Q: What does DFT-LDA give for hexagonal wurtzite AlN with 2.08% anion-site P doping (lowest unconstrained ferroelectric switching pathway identified for 48 f.u., Al48PN47 supercell, zero external stress) (remark: not checked against measurements)?
A: The polarization switching barrier is 90.7 meV per formula unit.

Q: What does GGA-PBEsol give for Hf0.5Zr0.5O2:(Ga,P) in the polar Pca2₁ phase, on 3.12% and 3.12% of cation sites respectively (unstressed, a single quasi-random Hf15Zr15GaPO64 supercell, uniform P reversal in which polar and spacer layers trade places) (remark: not checked against measurements; another path to the same state is lower)?
A: The polarization switching barrier is 67.6 meV per formula unit.

Task: estimate the DFT-LDA result for polar orthorhombic (Pca21) HfO2 with Al on 6.25% of the cation sites and W on 3.12% of the cation sites (stress-free, one quasi-random Hf29Al2WO64 cell, lowest unconstrained path found for polarization reversal in 32 formula units) (remark: not checked against measurements).
Answer: polarization switching barrier 42.0 meV per formula unit

Task: estimate the r²SCAN+rVV10 result for polar orthorhombic (Pca21) HfO2 with Sn on 6.25% of the cation sites ((111) film at 0% biaxial strain, one quasi-random Hf30Sn2O64 cell, uniform polarization reversal through the tetragonal structure) (remark: not checked against measurements).
Answer: polarization switching barrier 82.5 meV per formula unit, energy difference between the reversed and initial states at fixed dopant positions 0.6 meV per formula unit, spontaneous polarisation along c, taken as half the switched charge 52.5 μC/cm² and out-of-plane spontaneous polarization 30.6 μC/cm²

Q: What does r²SCAN give for Pca2₁ HfO2 with 6.25% Sc on cation sites, compensated by vacancies on 1.56% of O sites ((001) film with εxx = εyy = +2% in the film plane, one Hf30Sc2O63 SQS supercell, homogeneous reversal, former spacer layers carrying the polarization afterwards and former polar layers acting as spacers) (remark: not checked against measurements)?
A: The polarization switching barrier is 12.5 meV per formula unit, the energy difference between the reversed and initial states at fixed dopant positions is 5.4 meV per formula unit and the spontaneous polarisation along c, taken as half the switched charge is 40.4 μC/cm².

Task: estimate the r²SCAN+rVV10 result for Pca2₁ HfO2 with 6.25% Gd on cation sites, compensated by vacancies on 1.56% of O sites (film orientation (111), biaxial strain +3%, one Hf30Gd2O63 SQS, switching path: uniform, via tetragonal) (remark: not checked against measurements; the tetragonal structure is no minimum here, so the path may pass by others).
Answer: polarization switching barrier 36.5 meV per formula unit, energy difference between the reversed and initial states at fixed dopant positions 17.0 meV per formula unit, spontaneous polarisation along c, taken as half the switched charge 38.9 μC/cm² and out-of-plane spontaneous polarization 21.9 μC/cm²

Task: estimate the DFT-LDA result for cation–anion codoped Pca2₁ HfO2 (Al on 6.25% of cation sites, H on 3.12% of anion sites) (unstressed, one Hf30Al2O62H2 SQS, +P to −P along the lowest unconstrained path located, 32 f.u. switched) (remark: not checked against measurements).
Answer: polarization switching barrier 60.6 meV per formula unit

Task: estimate the HSE06 on r²SCAN+rVV10 geometries result for Pca2₁ Hf0.5Zr0.5O2 with 6.25% Mg on cation sites, compensated by vacancies on 3.12% of O sites ((001)-oriented film at -2% epitaxial strain, biaxial, one Hf15Zr15Mg2O62 special quasirandom structure, uniform switching through the Pbcm phase, oxygen ions passing through the cation planes) (remark: not checked against measurements).
Answer: polarization switching barrier 158.7 meV per formula unit